With r2SCAN, we obtain for C1 Si1 (P6<sub>3</sub>mc) (4H phase, sheared along [-1-123] on (11-22), remaining stresses zero) a bond distance r_Si–C (bond with the largest elongation, shear strain 34.1%) of 2.015 Å.